Y₄GaN₅ in Cmcm, no. 63 by the learned potential PET-MAD, at its own relaxed structure and not DFT's => volume in a learned potential, at its own relaxed structure 14.35 Å³ per atom, formation energy in a learned potential, at its own relaxed structures -1.541 eV per atom, energy above rivals in a learned potential, at its own relaxed structures 172 meV per atom
Ru₃Ir in Pm3̄m, no. 221 by r2SCAN => net magnetic moment 0.00 μB/atom
Ni₂Al₃Si in P4/nmm, no. 129 by r2SCAN => net magnetic moment 0.00 μB/atom
GaMoTe₂ in C2/m, no. 12 by r2SCAN+rVV10 => density 5.45 g/cm³, energy above competing phases 68 meV/atom, cohesive energy 3.79 eV/atom, states at Fermi level 0.29 per eV per atom
Li₂CoN in P3̄m1, no. 164 by r2SCAN => states at Fermi level 0.014 per eV per atom
MgCuZn₃ in Cm, no. 8 by r2SCAN => volume 14.7 Å³/atom
Mg3SiPN5 in Pna21, compare: mixture by BEEF-vdW against the same mixture relaxed again => energy in BEEF-vdW above the mixture of its competing phases 5 meV per atom
LuOF in P21/c by r2SCAN => density 8.74 g/cm³, energy above competing phases -21 meV/atom, cohesive energy 6.83 eV/atom
anatase titanium dioxide by the RPA on two polymorphs => correction by the RPA to the energy above the start 0.0 meV per atom, energy above the start by the RPA 0.0 meV per atom
Mn₃NiSi in P2₁3, no. 198, (110) face by r2SCAN => work function 4.25 eV
PtTiSF₆ in P2₁, no. 4 by r2SCAN+U+rVV10 => calculated band gap 1.32 eV
Cs₃RbGeSi₃ in P4̄3n, no. 218 by r2SCAN => volume 38.8 Å³/atom
Bi₂Mg₁₀Te₇ in Imm2, no. 44 by r2SCAN+rVV10 => shear modulus 14 GPa, Young's modulus 37 GPa
LiY₂CoC₂ in P4₂/mnm, no. 136, double counting: fixed, bands: pbesol, kelvin: 600 by PBEsol+DMFT at 600 K with a fixed double counting => magnetic ions' share of the states at the poorer edge of the gap by DMFT, taken as 0 if there is no gap or a wide band sets it 0.00 %
Ni₂IrO₅ in P1̄, no. 2 by HSE06 => volume 9.8 Å³/atom
Hf₂ZrNi₉ in P6₃/mmc, no. 194, double counting: fixed, bands: pbesol, kelvin: 600 by PBEsol+DMFT at 600 K with a fixed double counting, paramagnetic => paramagnet's gap by DMFT 0.0 eV, mass enhancement by DMFT 1.19, electronic heat capacity coefficient γ by DMFT, per formula unit 10.8 mJ/(mol K²), paramagnet's largest lasting local moment along one axis by DMFT 0.03 μB, largest instantaneous local moment along one axis by DMFT 1.02 μB
TaRhZn in Cmmm, no. 65 by r2SCAN => formation energy -0.41 eV/atom
MnV2O5 in C2/c by r2SCAN+U => formation energy -2.36 eV/atom
Ti4FeCo in F-43m by r2SCAN => largest atomic moment 2.19 μB, magnetisation 0.03 T, size of the spin polarisation at Fermi level 3 %, lead of parallel spins over the best other order 13 meV per magnetic atom
AgNbO3 in I41 by r2SCAN => formation energy -1.95 eV/atom
Ta₂Bi₂O in P1, no. 1 by r2SCAN+rVV10 => volume 22.8 Å³/atom
TiAg2 in P-3m1, (0001) surface by r2SCAN+D4 => work function 3.74 eV
RbCrV₂O₇ in P2/c, no. 13 by r2SCAN+U => shear modulus 44 GPa, Young's modulus 109 GPa
Mg2TaO4 in I41/amd by r2SCAN => formation energy -2.80 eV/atom
La2PtGe2 in P42mc by PBEsol => volume 23.9 Å³/atom
LiCu₃Mn₅O₁₂ in P2/m, no. 10 by r2SCAN+U => density 4.91 g/cm³, energy above competing phases 74 meV/atom
SrCaCoN2 in C2/m, (100) surface by r2SCAN => surface energy 0.74 J/m2
Fe2P3O10Cl in C2 by r2SCAN => mean voltage with Li down to 1.5 V 2.73 V, capacity for Li down to 1.5 V 569 mAh/g, change of volume with Li down to 1.5 V -1 %, share of the capacity that fully reducing Fe could supply 71 %
Sc2ZrFe2Ru4Sb3 in I4/mmm by PBEsol => density 9.53 g/cm³, energy above competing phases 96 meV/atom, states at Fermi level 0.14 per eV per atom
LuNi₇O₈ in I4/mmm, no. 139 by r2SCAN+U => largest atomic moment 1.71 μB, magnetisation 0.00 T, size of the spin polarisation at Fermi level 0.00 %, lead of parallel spins over the best other order -43 meV per magnetic atom
YAu₃O₃ in P2₁/m, no. 11 by r2SCAN (remark: the magnetic order is undecided) => net magnetic moment 0.00 μB/atom
Au2ScRuO6 in Cmmm by r2SCAN => volume 15.4 Å³/atom